Simulation summary

Mo4TcSiB2 [I4/mcm] by LDA => modulus of elasticity in shear 136 GPa, E-modulus 357 GPa
HfMnFe2Co4 [I4/mmm] by phonons alone in PBEsol, with the spins held in order, at 300 K => phonon-limited electrical resistivity at 300 K 28.66 uOhm cm, phonon-limited electron mean free path at 300 K 11.2 nm
Ni3ZnN [Cmcm] by r²SCAN => electron–phonon coupling constant times mean square phonon energy (r2SCAN, including any spin–orbit correction) 276 meV², logarithmic average phonon frequency ω_log in r2SCAN, including any spin-orbit correction 23.2 meV
Pt4Te3Se [R3m] by r²SCAN+D4 => incompressibility 64 GPa
Ti4Fe5Sb4 [P-43m], (100) surface by r²SCAN => surface energy per unit area 1.47 J/m^2
V2WO6 [P42/mnm] by r²SCAN+U+rVV10 => mass density 6.65 g/cm^3, energy relative to competing phases -40 meV atom⁻¹ [lab value: density = 6560 kg/m³]
ScGa3N4 [Cm] by r²SCAN => mass density 5.29 g/cm^3, energy relative to competing phases 133 meV atom⁻¹, crystal binding energy relative to isolated atoms 4.84 eV atom⁻¹
(CO2)(BF3)2 [P-1] by BSE on r²SCAN => X-ray linear dichroism (XLD) at the oxygen K edge 8.98 Mb, redshift of the first oxygen K-edge peak from the conduction band onset by the Bethe-Salpeter equation 6.9 eV
Li2NiSn [F-43m], spin-orbit: if heavy by the bands' velocities (r²SCAN, with PBEsol's spin-orbit correction) => plasma energy ħω_p calculated with r2SCAN, including any SOC shift 6.54 eV
cadmium silicon diphosphide [Pna21] by r²SCAN => cell volume per atom 21.3 Å³/atom
MgSb2Te4 [R-3m], temperature: 600, bands: hse06, carriers: holes, doping: 19 by AMSET without the carriers' screening of phonons (r²SCAN's bands fitted to HSE06's, with spin-orbit coupling) => AMSET-predicted Seebeck coefficient α at nh = 10¹⁹ cm⁻³ and T = 600 K 275 uV/K, AMSET power factor S²σ at optimal hole doping at 600 K 19.4 μW/(cm K²), AMSET best-axis power factor S²σ at optimal hole doping at 600 K 21.1 μW/(cm K²), ratio of the maximum p-type power factor along the best axis to the worst-axis power factor at the same carrier concentration (AMSET, 600 K) 1.1, figure of merit zT at 600 K and optimal hole doping, using an assumed value of κl 0.29
Th3P4-type Th3Sb4 by HSEsol => formation energy -1.15 eV atom⁻¹
K3C4S [R-3m], (0001) surface plane by PBEsol => surface energy per unit area 0.04 J/m^2
Zr4BeB7 [P6/mmm], (11-22) surface by r²SCAN => surface energy per unit area 3.09 J/m^2
TlBi3Te2I6 [C2], (100) surface plane by r²SCAN+rVV10 => surface energy per unit area 0.22 J/m^2
Ca2Sc2Hf5Ni6Sn5Bi2Te2 [I-4m2] by r²SCAN => magnetization M 0.00 μB per atom
Y4GaSe3 [Cmcm] by r²SCAN => mass density 5.75 g/cm^3, energy relative to competing phases 47 meV atom⁻¹, crystal binding energy relative to isolated atoms 5.08 eV atom⁻¹, electronic density of states at the Fermi level N(EF) 0.48 per eV per atom
LuY2Au6 [I4/mmm] by r²SCAN, from the Fermi surface => ⟨ħω_p⟩ 4.75 eV
BaLu2O4 [Cmcm] by Boltzmann equation in the hybrid HSE06 => relative coherence contribution to the lattice thermal conductivity at 300 K (HSE06) 5.00 %, κph anisotropy ratio (max/min, 300 K, HSE06-BTE) 1.65, HSE06-BTE phonon thermal conductivity at 300 K, minimised over all directions 5.62 W/mK, mean phonon Γ/ω (HSE06, 300 K) 2.5 %, orientationally averaged κph at T = 300 K from the BTE with HSE06 force constants 6.95 W/mK
Li3Pd4Al [Im-3m] by PBEsol => modulus of elasticity in shear 56 GPa, E-modulus 144 GPa
NaLiY3Te2Se3 [R3m] by r²SCAN+rVV10 => minimum plasma energy over polarizations 0.16 eV, plasma frequency anisotropy ωp,mid/ωp,max along the principal axes 1, solar absorptivity of a planar surface 73 %, luminous transmittance in daylight (10 nm film) 76 %, localised surface plasmon Q factor (−ε1/ε2) for 633 nm light 0.00, power reflection coefficient at 633 nm 34 %
Ti5C4H [C2/m] by isotropic Eliashberg theory in r²SCAN => r2SCAN-based isotropic Migdal–Eliashberg critical temperature corrected for spin-orbit interaction where applicable 0.0 K
W3O6(P2O7) [P-62m] by PBEsol, from the Fermi surface => ⟨ħω_p⟩ 2.76 eV
aluminium monotelluride [P-3m1] by HSE06 => calculated energy band gap 1.52 eV
Sc7Ti4N12 [P-1], (2-21) surface plane by r²SCAN => vacuum work function 3.07 eV
Be5SeS4 [I-4], temperature: 300 by Boltzmann equation in PET-MAD, on a structure that the potential relaxed and DFT didn't => coherence fraction κC/κL at 300 K (MLIP, BTE) 0.23 %, relative contribution of four-phonon processes to the scattering of heat-carrying modes at 300 K, from the Boltzmann transport equation with a machine-learned potential 3.4 %, phonon mean-free-path at a normalised accumulated thermal conductivity of 0.5 at 300 K (Peierls–Boltzmann equation, ML interatomic potential) 277.6 nm, BTE-calculated a-axis lattice thermal conductivity κL at T = 300 K using a machine learning potential (MLP) 60.65 W/mK, lattice contribution to the thermal conductivity along b at 300 K (Boltzmann transport, ML interatomic potential) 60.65 W/mK, lattice thermal conductivity along the c axis at 300 K (BTE, MLIP) 57.06 W/mK
V5C2 [C2/c] by r²SCAN => incompressibility 264 GPa
Gd2FeIrB4 [P21/m], (111) surface by r²SCAN+rVV10 => surface energy per unit area 2.31 J/m^2
Ag2Hg2GaAsSe6 [Cm] by BEEF-vdW => formation energy -0.18 eV atom⁻¹
wurtzite magnesium selenide [P63mc], temperature: 300 by Boltzmann equation in r²SCAN => r²SCAN-calculated mean κph at 300 K 24.3 W/mK, lattice contribution to the thermal conductivity along the least conducting axis at 300 K, calculated by solving the BTE with the r²SCAN functional 23.14 W/mK, max-to-min anisotropy ratio of the phonon thermal conductivity at 300 K from r²SCAN BTE calculations 1.15, r2SCAN BTE mode-averaged phonon linewidth normalized by frequency at 300 K 0.75 %, proportion of κL due to wave-like phonon tunnelling at 300 K (Boltzmann equation, r2SCAN) 0.16 %
ScGa2RhO6 [Cm] by r²SCAN => formation energy -2.21 eV atom⁻¹
CaCo4 [I4/mmm] by PBEsol => ρph(300 K) along the most conductive axis 7.75 uOhm cm, average current spin polarisation with electron–phonon scattering alone 90 %, magnitude of the mean phonon-limited current spin polarization 90 %, max. current spin polarization P_max over all directions (e–ph scattering only) 95 %